Computed values

Crystal, Symmetry, Case, Functional, Result
GeBi3SbTe7, P3m1, "Sb_{i} (q = 0) defect, supercell size: 36 atoms", LDA, calculated largest energy gap near the Fermi level 0.235 eV; calculated ε(lowest unoccupied) − ε(highest occupied) 0.000 eV
SnGe2SeTe2, P3m1, "(11-20) surface, d_slab = 4.2 Å", PBEsol, avg. NN distance rNN 2.684 Å; slab thickness between the outermost nuclei 2.268 Å; shortest nearest-neighbor distance 2.541 Å
Cu2GaAlO4, P-3m1, "Va_{O} (q = 0) defect (next to 3 Al and 1 Cu), supercell size: 32 atoms", PBEsol, mean outward relaxation of the nearest neighbours around the defect -0.100 Å; largest host-atom relaxation distance 0.383 Å
BiSb, R3m, "(11-20) surface, d_slab = 13.3 Å", PBE, ionization potential (IP) 4.39 eV